rev-vdW-DF2//r2SCAN+rVV10 gives the reaction O-H* + Ru(dmpd)2 → O-Ru(dmpd)* + Hdmpd (Ru(dmpd)2 = bis(2,4-dimethylpentadienyl)ruthenium) at a full inhibitor layer of acetic acid (bound by AcOH + OH* → C2H3O2* + H2O; 3.4 per nm²), less one molecule per cell, on amorphous SiO₂ with 4.1 OH/nm² (lateral cell area: 1.45 nm²) (remark: not checked against measurements; a lower path may exist; a spectator ligand has slipped on or left its metal; an unconfirmed saddle; one patch of a glass that a learned potential made; the slab has a lower form) an energy of the transition state with respect to the separated reactants of 1.36 eV, an activation energy from the adsorbed state of 2.07 eV and a ΔETS = ETS(with inhibitor) − ETS(without inhibitor), best site on each surface of 1.18 eV.
optB88-vdW//r2SCAN+rVV10 predicts that the reaction N-H* + Ru(EtCp)2 → N-Ru(EtCp)* + EtCpH (Ru(EtCp)2 = bis(ethylcyclopentadienyl)ruthenium) at a full inhibitor layer of HCOOH (bound by HCOOH + NH2* → CHO2* + NH3; 4.3 per nm²), less one molecule per cell, on NH₂/NH-terminated amorphous Si₃N₄ (4.3 NH₂/nm², 4.3 NH/nm²) (lateral cell area: 1.16 nm²) (remark: not checked against measurements; an unconfirmed saddle; its edge-sharing tetrahedra may be unusually reactive; one patch of a glass that a learned potential made; the slab has a lower form) has an energy of the transition state with respect to the separated reactants of 1.63 eV and a ΔETS = ETS(with inhibitor) − ETS(without inhibitor), best site on each surface of 0.33 eV.
r2SCAN+rVV10 gives the reaction O-[C4H12NSi]* + HfCl4 → O-HfCl3* + [C4H12NSi]Cl* at a full inhibitor layer of (dimethylamino)trimethylsilane (bound by SiMe3(NMe2) → SiC4H12N* + CH3*; 0.9 per nm²) on clean amorphous Al₂O₃ (lateral cell area: 1.11 nm²) (remark: not checked against measurements; from a constrained structure, not a true saddle; one patch of a glass that a learned potential made) an energy of the transition state with respect to the separated reactants of 0.00 eV and an activation energy from the adsorbed state of 2.43 eV.
RPBE//r2SCAN+rVV10 gives the reaction Ru(tmm)(CO)3 → Ru(CO)3* + tmm* (Ru(tmm)(CO)3 = tricarbonyl(trimethylenemethane)ruthenium) on bare W(110) slab (lateral cell area: 1.13 nm²) (remark: r2SCAN+rVV10 missed its lab check on barriers; a higher saddle may lie on the way) an energy of the transition state with respect to the separated reactants of -1.91 eV.
rev-vdW-DF2//r2SCAN+rVV10 gives the reaction [C6H5S]* + Hf(NMe2)4 → NMe2* + [C6H5S]Hf(NMe2)3 (Hf(NMe2)4 = tetrakis(dimethylamido)hafnium) at a full inhibitor layer of benzenethiol (bound by PhSH + OH* → C6H5S* + H2O; 4.2 per nm²) on amorphous HfO2 with 6.7 OH per nm² (1.19 nm² cell) (remark: not checked against measurements; from a constrained structure, not a true saddle; one patch of a glass that a learned potential made) an energy of the transition state with respect to the separated reactants of 1.76 eV and an activation energy from the adsorbed state of 2.45 eV.
rev-vdW-DF2//r2SCAN+rVV10 gives the reaction HfCp(NMe2)3 → C11H22HfN3* + H* (by C-H scission; HfCp(NMe2)3 = (cyclopentadienyl)tris(dimethylamido)hafnium) at a full inhibitor layer of benzenethiol (bound by PhSH → C6H5* + S* + ½ H2; 1.9 per nm²) on bare Ru(0001) slab (lateral cell area: 1.57 nm²) (remark: not checked against measurements; the inhibitors move aside, over an unknown barrier) an energy of the transition state with respect to the separated reactants of 1.32 eV, an activation energy from the adsorbed state of 2.13 eV and a ΔETS = ETS(with inhibitor) − ETS(without inhibitor), best site on each surface of 3.66 eV.